Computed values

Compound, Space group, System, Method, Remark, Result
Ni2Al3, P-3m1, "vacancy-assisted zirconium migration, at a Ni lattice site with a paired Ni vacancy, rich limits bounded by the pure elements or by spontaneously forming vacancies, no competing compounds included", PBEsol on r2SCAN geometries, the same calculation in r2SCAN missed its lab check; an upper bound; diffusion in real samples may be far faster, activation energy of diffusion with equilibrium vacancies (Ni-rich) 3.94 eV; activation energy of diffusion with equilibrium vacancies (Al-rich) 2.38 eV
divanadium nitride (V2N), P-31m, "vacancy-assisted zinc migration, substitutional on the V site, paired with a V vacancy, chemical potentials limited by the elemental phases or spontaneous vacancy formation, competing compounds neglected", optB86b-vdW on r2SCAN geometries, the same calculation in r2SCAN missed its lab check; a structure wasn't relaxed in its final electronic state; diffusion in real samples may be far faster, activation energy of diffusion with equilibrium vacancies (V-rich) 5.32 eV; activation energy of diffusion with equilibrium vacancies (N-rich) 3.67 eV
hafnium (Hf), P63/mmc, "vacancy-assisted indium migration, on the Hf sublattice, in a pair with one Hf vacancy", DFT (r2SCAN), this method missed its lab check on differences between solutes, activation energy of diffusion with equilibrium vacancies 3.50 eV; activation energy of diffusion at a fixed vacancy concentration 0.98 eV
PtAl2, Fm-3m, "Ir migration by the vacancy mechanism, on Al's site, paired with a vacancy of Al, rich limits set by the pure elements or spontaneous vacancies, ignoring other compounds", PBEsol on r2SCAN geometries, the same calculation in r2SCAN missed its lab check; diffusion in real samples may be far faster, activation energy of diffusion with equilibrium vacancies (Pt-rich) 2.39 eV; activation energy of diffusion with equilibrium vacancies (Al-rich) 3.69 eV
RuAl, Pm-3m, "Ga migration by the vacancy mechanism, on Al's site, paired with a vacancy of Al, rich limits set by the pure elements or spontaneous vacancies, ignoring other compounds", optB86b-vdW on r2SCAN geometries, the same calculation in r2SCAN missed its lab check; a structure wasn't relaxed in its final electronic state; an upper bound; the vacancy wasn't relaxed in its final electronic state; diffusion in real samples may be far faster, activation energy of diffusion with equilibrium vacancies (Ru-rich) 5.34 eV; activation energy of diffusion with equilibrium vacancies (Al-rich) 6.60 eV
tantalum disilicide (TaSi2), P6222, "vacancy-assisted osmium migration, at a Ta lattice site with a paired Ta vacancy, rich limits bounded by the pure elements or by spontaneously forming vacancies, no competing compounds included", RPBE on r2SCAN geometries, the same calculation in r2SCAN missed its lab check; an upper bound; diffusion in real samples may be far faster, activation energy of diffusion with equilibrium vacancies (Ta-rich) 8.22 eV; activation energy of diffusion with equilibrium vacancies (Si-rich) 6.89 eV
palladium silicide (Pd2Si), P-62m, "vacancy-assisted molybdenum migration, at a Pd lattice site with a paired Pd vacancy, rich limits bounded by the pure elements or by spontaneously forming vacancies, no competing compounds included", optB86b-vdW on r2SCAN geometries, the same calculation in r2SCAN missed its lab check; diffusion in real samples may be far faster, activation energy of diffusion with equilibrium vacancies (Pd-rich) 2.90 eV; activation energy of diffusion with equilibrium vacancies (Si-rich) 1.89 eV
Os, P63/mmc, "K migration by the vacancy mechanism, on Os's site, paired with a vacancy of Os", RPBE on r2SCAN geometries, the same calculation in r2SCAN missed its lab check on differences between solutes, activation energy of diffusion with equilibrium vacancies 4.59 eV; activation energy of diffusion at a fixed vacancy concentration 1.52 eV
iridium monosilicide (IrSi), Pnma, "v_Ir migration, matrix self-diffusion, conventional cell b < a < c, Δμi ≤ 0 and vacancy E_f ≥ 0 as the only bounds on the rich limits, no limits from other compounds", DFT (r2SCAN), this method missed its lab check; an upper bound; diffusion in real samples may be far faster, activation energy of diffusion with equilibrium vacancies (Ir-rich) 4.78 eV; activation energy of diffusion with equilibrium vacancies (Si-rich) 3.31 eV
NbC, Fm-3m, "Ga migration by the vacancy mechanism, on C's site, paired with a vacancy of C, rich limits set by the pure elements or spontaneous vacancies, ignoring other compounds", optB86b-vdW on r2SCAN geometries, the same calculation in r2SCAN missed its lab check; diffusion in real samples may be far faster, activation energy of diffusion with equilibrium vacancies (Nb-rich) 2.86 eV; activation energy of diffusion with equilibrium vacancies (C-rich) 2.98 eV
niobium disilicide (NbSi2), P6222, "vacancy-assisted titanium migration, at a Nb lattice site with a paired Nb vacancy, rich limits bounded by the pure elements or by spontaneously forming vacancies, no competing compounds included", optB86b-vdW on r2SCAN geometries, the same calculation in r2SCAN missed its lab check; an upper bound; diffusion in real samples may be far faster, activation energy of diffusion with equilibrium vacancies (Nb-rich) 8.20 eV; activation energy of diffusion with equilibrium vacancies (Si-rich) 6.60 eV
ditungsten carbide (W2C), P-31m, "vacancy-assisted lanthanum migration, at a W lattice site with a paired W vacancy, rich limits bounded by the pure elements or by spontaneously forming vacancies, no competing compounds included", PBEsol on r2SCAN geometries, the same calculation in r2SCAN missed its lab check; diffusion in real samples may be far faster, activation energy of diffusion with equilibrium vacancies (W-rich) 3.99 eV; activation energy of diffusion with equilibrium vacancies (C-rich) 3.88 eV
rhenium (Re), P63/mmc, "vacancy-assisted manganese migration, on the Re sublattice, in a pair with one Re vacancy", PBEsol on r2SCAN geometries, the same calculation in r2SCAN missed its lab check on differences between solutes, activation energy of diffusion with equilibrium vacancies 5.03 eV; activation energy of diffusion at a fixed vacancy concentration 1.54 eV
trinickel silicide (Ni3Si), Pm-3m, "vacancy-assisted silver migration, at a Ni lattice site with a paired Ni vacancy, rich limits bounded by the pure elements or by spontaneously forming vacancies, no competing compounds included", optB86b-vdW on r2SCAN geometries, the same calculation in r2SCAN missed its lab check; an upper bound; diffusion in real samples may be far faster, activation energy of diffusion with equilibrium vacancies (Ni-rich) 2.37 eV; activation energy of diffusion with equilibrium vacancies (Si-rich) 1.77 eV
purple plague (AuAl2), Fm-3m, "vacancy-assisted zinc migration, at an Al lattice site with a paired Al vacancy, rich limits bounded by the pure elements or by spontaneously forming vacancies, no competing compounds included", PBEsol on r2SCAN geometries, the same calculation in r2SCAN missed its lab check; diffusion in real samples may be far faster, activation energy of diffusion with equilibrium vacancies (Au-rich) 2.19 eV; activation energy of diffusion with equilibrium vacancies (Al-rich) 2.87 eV
zirconium disilicide (ZrSi2), Cmcm, "vacancy-assisted titanium migration, replacing Zr, paired with a vacancy on the Zr sublattice, axis lengths c < a < b, element-rich limits from the pure elements or spontaneous vacancy formation, ignoring other compounds", RPBE on r2SCAN geometries, the same calculation in r2SCAN missed its lab check; diffusion in real samples may be far faster, activation energy of diffusion with equilibrium vacancies (Zr-rich) 7.62 eV; activation energy of diffusion with equilibrium vacancies (Si-rich) 5.96 eV
ScAl, Pm-3m, "Y migration by the vacancy mechanism, on Sc's site, paired with a vacancy of Sc, rich limits set by the pure elements or spontaneous vacancies, ignoring other compounds", RPBE on r2SCAN geometries, "the same calculation in r2SCAN missed its lab check; the whole cell distorts, so it may depend on the cell's size; an upper bound; diffusion in real samples may be far faster", activation energy of diffusion with equilibrium vacancies (Sc-rich) 2.37 eV; activation energy of diffusion with equilibrium vacancies (Al-rich) 1.50 eV
OsAl, Pm-3m, "vacancy-assisted indium migration, at an Os lattice site with a paired Os vacancy, rich limits bounded by the pure elements or by spontaneously forming vacancies, no competing compounds included", PBEsol on r2SCAN geometries, the same calculation in r2SCAN missed its lab check; an upper bound; diffusion in real samples may be far faster, activation energy of diffusion with equilibrium vacancies (Os-rich) 4.30 eV; activation energy of diffusion with equilibrium vacancies (Al-rich) 3.59 eV
TiAl3, I4/mmm, "Rh migration by the vacancy mechanism, starting from Rh on Al's site and a vacancy of Al, whose lowest pair has Rh moved to Ti's site, rich limits set by the pure elements or spontaneous vacancies, ignoring other compounds", PBEsol on r2SCAN geometries, the same calculation in r2SCAN missed its lab check; diffusion in real samples may be far faster, activation energy of diffusion with equilibrium vacancies (Ti-rich) 2.84 eV; activation energy of diffusion with equilibrium vacancies (Al-rich) 3.38 eV
niobium nitride (NbN), P-6m2, "vacancy-assisted sodium migration, at a Nb lattice site with a paired Nb vacancy, rich limits bounded by the pure elements or by spontaneously forming vacancies, no competing compounds included", optB86b-vdW on r2SCAN geometries, the same calculation in r2SCAN missed its lab check; a structure wasn't relaxed in its final electronic state; diffusion in real samples may be far faster, activation energy of diffusion with equilibrium vacancies (Nb-rich) 5.66 eV; activation energy of diffusion with equilibrium vacancies (N-rich) 2.98 eV
Ru2Al3, I4/mmm, "vacancy-assisted zirconium migration, at an Al lattice site with a paired Al vacancy, rich limits bounded by the pure elements or by spontaneously forming vacancies, no competing compounds included", optB86b-vdW on r2SCAN geometries, "the same calculation in r2SCAN missed its lab check; a lower, disordered structure isn't counted; an upper bound; diffusion in real samples may be far faster", activation energy of diffusion with equilibrium vacancies (Ru-rich) 3.16 eV; activation energy of diffusion with equilibrium vacancies (Al-rich) 4.28 eV
gold (Au), Fm-3m, "vacancy-assisted tungsten migration, on the Au sublattice, in a pair with one Au vacancy", DFT (r2SCAN), this method missed its lab check on differences between solutes, activation energy of diffusion with equilibrium vacancies 1.83 eV; activation energy of diffusion at a fixed vacancy concentration 1.40 eV
RhAl, Pm-3m, "Ge migration by the vacancy mechanism, on Rh's site, paired with a vacancy of Rh, rich limits set by the pure elements or spontaneous vacancies, ignoring other compounds", RPBE on r2SCAN geometries, the same calculation in r2SCAN missed its lab check; an upper bound; diffusion in real samples may be far faster, activation energy of diffusion with equilibrium vacancies (Rh-rich) 4.52 eV; activation energy of diffusion with equilibrium vacancies (Al-rich) 2.93 eV
Ti2AlN, P63/mmc, "vacancy-assisted rhenium migration, on the Al sublattice, in a pair with one Al vacancy", RPBE on r2SCAN geometries, the same calculation in r2SCAN missed its lab check; diffusion in real samples may be far faster, activation energy of diffusion with equilibrium vacancies (against bulk Al) 3.96 eV